Simulation summary

- free-standing (001) slab of tetragonal (P42/nmc) Hf₀.₅Zr₀.₅O₂ with 6 cation layers, indices defined for lattice constants 3.6, 3.6, 5.2 Å, hafnium and zirconium occupying alternate planes, double-sided adsorption with 2 NH₃ per side in a 26 Å² cell: LDA on r2SCAN+rVV10 geometries (remark: not checked against measurements; it may have no barrier to the lower form; only metastable) surface energy (mean of both faces, relative to the crystal and free NH3 at 0 K) 0.2 J m-2, formation energy relative to monoclinic P21/c bulk and gas-phase NH₃ at 0 K 137.5 meV per cation, average adsorption energy E_ads per NH₃ molecule, referenced to the clean slab (negative if favourable) -1.204 eV
- NiSi(201) surface (Pnma, #62), outer planes as cut: Ni/Si/Ni/Ni at depths of 0.0/0.2/0.3/1.1 Å, axes: 5.2 × 3.4 × 5.6 Å: RPBE//rev-vdW-DF2 (remark: not checked against measurements) surface energy (at mid-range chemical potentials) 2.1 J m-2
- free-standing (100) slab of tetragonal (P42/nmc) HfO₂ with 8 cation layers, orientation given for a 3.6 × 3.6 × 5.2 Å bulk cell, each surface carrying 3 adsorbed HF per 37 Å²: r2SCAN on r2SCAN+rVV10 geometries (remark: not checked against measurements; it may have no barrier to the lower form; only metastable) surface energy (mean of both faces, relative to the crystal and free HF at 0 K) -0.8 J m-2, formation energy relative to monoclinic P21/c bulk and gas-phase HF at 0 K -95.9 meV per cation
- isolated slab of 6 cation layers cut parallel to the (100) plane of β-Ga₂O₃ (space group C2/m), 2 NH₃ adsorbed per side per 35 Å², (2×1) surface unit cell, indices of the 12.2 × 3.0 × 5.8 Å bulk cell: one-shot HSE06 on r2SCAN+rVV10 orbitals and geometries (remark: not checked against measurements) surface energy (mean of both faces, relative to the crystal and free NH3 at 0 K) 0.1 J m-2, energy relative to the bulk β (C2/m) phase and free NH3 at 0 K 19.9 meV per cation, average adsorption energy E_ads per NH₃ molecule, referenced to the clean slab (negative if favourable) -0.474 eV
- free-standing (110) slab of tetragonal (P42/nmc) ZrO₂ with 6 cation layers, planes indexed in a 3.6 × 3.6 × 5.2 Å lattice, strained by -3% along both in-plane axes, bare surfaces: r2SCAN+rVV10 (remark: not checked against measurements; it may have no barrier to the lower form; only metastable) surface energy (mean of both faces, relative to the equally strained crystal) 1.9 J m-2, energy relative to the unstrained bulk monoclinic (P21/c) phase 651.0 meV per cation, energy relative to the most stable structure found for this film 121 meV per cation, absolute difference in E_vac between the top and bottom surfaces 0.00 eV
- Al3Ti (I4/mmm), (103) surface, outer planes as cut: Al/Al/Al/Ti at depths of 0.0/0.6/1.1/1.7 Å, axes: 3.8 × 3.8 × 8.6 Å: RPBE//rev-vdW-DF2 (remark: not checked against measurements) surface energy (at mid-range chemical potentials) 1.5 J m-2
- free-standing (01-11) film of 6 cation layers cut from hexagonal (P-3m1) La2O3, 3 H₂O adsorbed per side per 55 Å², (2×1) surface unit cell, indices of the 3.9 × 3.9 × 6.1 Å bulk cell: r2SCAN on r2SCAN+rVV10 geometries (remark: the same calculation in r2SCAN+rVV10 missed its lab check) surface energy (mean of both faces, relative to the crystal and free H2O at 0 K) -0.4 J m-2, average adsorption energy E_ads per H₂O molecule, referenced to the clean slab (negative if favourable) -1.311 eV
- freestanding anatase-phase (I41/amd) TiO₂ nanosheet with (100) faces and 9 cation layers, nothing adsorbed on either face: LDA on r2SCAN+rVV10 geometries (remark: not checked against measurements) surface energy (mean of both faces) 0.9 J m-2, absolute difference in E_vac between the top and bottom surfaces 0.01 eV
- Rh₂Si(001) surface (Pnma, #62), outer planes as cut: Si/Rh/Rh/Si at depths of 0.0/0.7/1.5/2.1 Å, axes: 5.5 × 3.9 × 7.4 Å: rev-vdW-DF2 (remark: not checked against measurements) surface energy (at mid-range chemical potentials) 2.6 J m-2, surface energy (Si-poor limit) 2.8 J m-2, surface energy (Si-rich limit) 2.4 J m-2
- Ni₂Si(101) surface (Pnma, #62), outer planes as cut: Si/Ni/Ni/Si at depths of 0.0/0.3/1.1/1.4 Å, axes: 5.0 × 3.7 × 7.0 Å: optB88-vdW//rev-vdW-DF2 (remark: not checked against measurements) surface energy (at mid-range chemical potentials) 2.3 J m-2
- AlNi (Pm-3m, #221), (2 -1 1) face, unreconstructed, vicinal to Al-ended (100), third lowest-energy edge termination in PBEsol at midway chemical potentials, whose least coordinated atom is Al with 4 neighbours, with 1 more Al atom per period than the crystal and its terraces would have: RPBE on rescaled PBEsol geometries (remark: not checked against measurements) surface energy (chemical potentials midway between the pure elements' limits) 2.5 J m-2
- Al₂Pt(111) surface (Fm-3m, #225), outer planes as cut: Al/Pt/Al/Al at depths of 0.0/0.9/1.7/3.4 Å: rev-vdW-DF2 (remark: not checked against measurements) surface energy 1.3 J m-2